According to rev-vdW-DF2, the breakup of surface-bound RhH(PF3)4 into adsorbed RhH(PF3)3 and PF3 fragments on the (111) face of rhodium already carrying 5.7 NH per square nanometer (surface cell area 1.57 nm²) (remark: this method missed its lab check on clean surfaces' barriers; it binds differently on the clean surface; the clean surface's value is doubtful) has a ΔETS relative to the clean surface (gas-phase reference for both) of 0.32 eV.

According to HSE06 on r2SCAN geometries, an In atom (bonded to 5 O at 2.08 to 2.32 Å) in amorphous mixed oxide of indium, gallium and zinc in the atomic proportions 3:2:1 (quenched sample no. 4, free of defects) (remark: such values missed their lab check, which had only other elements; a learned potential made the glass) has a nuclear quadrupole interaction constant C_Q(¹¹⁵In) of -303 MHz.

At the r2SCAN level, an O atom (bonded to 2 Ga and 2 Zn at 1.86 to 2.10 Å) in amorphous mixed oxide of indium, gallium and zinc in the atomic proportions 1:3:6 (quenched sample no. 8, free of defects) (remark: such values missed their lab check; a learned potential made the glass) shows a ¹⁷O NMR quadrupolar coupling parameter C_Q of 2.50 MHz and an asymmetry parameter of the nuclear quadrupole interaction of 0.76.

At the rev-vdW-DF2 with spin-orbit coupling level, a bilayer of H-MoSeTe (Se-Mo-Te from the bottom) in AbA BcB stacking (site letters run upward through the stack, cations lowercase and anions uppercase) (remark: not checked against measurements) shows a vacuum-aligned VBM at K (upper-side vacuum) of -4.387 eV, a fraction of the VBM state localized on layer 1 from the bottom of 100 %, a fraction of the VBM state localized on layer 2 from the bottom of 0.00 %, a CBM energy at the K point referenced to the top-surface vacuum level of -3.651 eV, a layer-resolved CBM weight (layer 1, numbered bottom to top) of 0.00 % and a layer-resolved CBM weight (layer 2, numbered bottom to top) of 100 %.

According to HISS, an oxygen vacancy near the a-Al2O3/β-Ga2O3(-201) interface (5.0 Å from interface 1 in a-Al2O3, coordinated by 3 Al) (remark: one site in one model; one charge is only metastable; a lower structure may be missing; the same calculation in HSE06 missed its lab check) has a (+2/+1) charge transition level above the VBM of β-Ga2O3 of 5.72 eV.

At the DD-PBE0 on HSE06 geometries level, the point defect Ag_In in bixbyite indium oxide in Ia-3 (charge -1, spin 1/2, on the In site with 6 O at a mean 2.19 Å, about C2 symmetry, nucleus: In with 6 O at 2.09 to 2.22 Å, 3.43 Å from the atom with the most spin, mean of 2 alike) (remark: the isotropic part lacks core polarization) shows a ¹¹⁵In isotropic hyperfine constant of -17.7 MHz and an anisotropic ¹¹⁵In hyperfine interaction constant b (A∥ = a + 2b) of 0.35 MHz.

According to PBE0-D3(BJ)/SMD//B3LYP-D4, the aqueous cleavage of the Si-C bond of Si(OH)3-CH3 (a cluster model of a low-k organosilicate) by F⁻ (no further explicit waters, etchant at 1 mol/L, associative path) (remark: this method missed its lab check; with so few waters the separated reactants lie too high, so the etchant seems too reactive) has a relative Gibbs energy of the pre-reactive complex (25 °C, separated reactants as zero) of -37.8 kJ mol⁻¹, a free energy of the Si–F bond-forming transition state TS1 relative to the isolated reactants at 25 °C of -2.5 kJ mol⁻¹, a Gibbs energy of the addition intermediate at 25 °C measured from the isolated reactants of -20.2 kJ mol⁻¹, a free energy of the second transition state (Si–C bond breaking and hydrogen transfer) relative to the isolated reactants at 25 °C of 79.0 kJ mol⁻¹ and a relative free energy of the product complex (PC) at 25 °C, with the sum of the isolated reactants set to zero of -110.4 kJ mol⁻¹.

According to r2SCAN, an O atom (bonded to 2 Ga and 1 Zn; 3.85 Å from the defect) at interstitial H (charge +1; as a hydroxyl; nearest metals Ga at 2.3 Å, Zn at 2.4 Å, Ga at 2.5 Å, Ga at 2.5 Å and Zn at 2.6 Å) in Ga-Zn-O in the amorphous phase (Ga:Zn at. ratio 2:1) (remark: such values missed their lab check; a learned potential made the glass) has a ¹⁷O NMR quadrupolar coupling parameter C_Q of 5.88 MHz and an asymmetry parameter of the nuclear quadrupole interaction of 0.39.

At the PBEsol + non-self-consistent spin-orbit coupling on rescaled r2SCAN geometries level, a free-standing 1.84 nm thick (001) film of PdSi in Pnma (24 atomic layers, both faces Si-terminated and cut 0.73 Å above the next Pd layer, 300 K, current along [010]) (remark: not checked against measurements) shows a width-normalized ballistic conductance of 11.3 G₀/nm, a ballistic conductance per unit cross-sectional area of 0.478 ×10¹⁵ S/m², a Sharvin conductance per unit area relative to the bulk value of 0.971 and a (σ/τ)/(σ/τ)_bulk at equal constant τ of 0.788.

At the LAK on r2SCAN geometries level, a Zn atom (bonded to 3 O; to 4 O without the defect; 1.52 Å from the defect) at an O vacancy (charge 0; the missing O was bonded to 1 In, 1 Ga and 1 Zn; nearest metals Zn at 1.5 Å, In at 1.6 Å, Ga at 2.6 Å, Ga at 3.3 Å and In at 3.7 Å) in a-InGaZnO4 obtained at a quenching rate of 3 K ps⁻¹ (remark: such values missed their lab check; a learned potential made the glass) shows a ⁶⁷Zn NMR quadrupolar coupling parameter C_Q of 26.8 MHz.

At the transition-state theory on rev-vdW-DF2//r2SCAN+rVV10 level, the reaction SiHCl3(g) → SiHCl2* + Cl* (dissociative adsorption; SiHCl2 goes to the P atom and Cl to the Si atom) at the two atoms of one dimer (bare Si and bare P) on H/Si(001)-(2×1), H-covered everywhere but the reaction site (2.36 nm² surface cell) (remark: r2SCAN+rVV10 missed its lab check on barriers) shows a lg(k/s⁻¹), adsorbed state → TS, at 800 °C of 9.0 and a lg(k/s⁻¹), adsorbed state → TS, at 1000 °C of 9.4.

At the RPBE//rev-vdW-DF2 level, the elementary step HN(CH3)2* + * → N(CH3)2* + H* on Pt(111) (remark: not checked against measurements) shows a reaction energy relative to isolated adsorbed species, without coadsorbate interactions of 0.88 eV.